Computed values

formula	symmetry	case	theory	result
HfTa₂N₂ (hafnium tantalum nitride)	R3̄m	-	r²SCAN	cell volume per atom 13 Å³/atom
RbWSbO₆	Ima2	temperature: 300	r²SCAN	c-axis κ_lat at room temperature from first-principles Boltzmann transport (r²SCAN) 1.71 W/(m·K)
InWO₄ (indium tungsten oxide)	C2/m	(201̄) surface plane	r2SCAN+U	valence band maximum below the vacuum level 5.5 eV
ScNb₅C₆ (scandium niobium carbide)	P4/mmm	-	r²SCAN	mass density 7.07 g/cm3; energy above the convex hull of competing phases 37 meV atom⁻¹; cohesion energy 7.50 eV per atom; density of states at the Fermi level 0.30 per eV per atom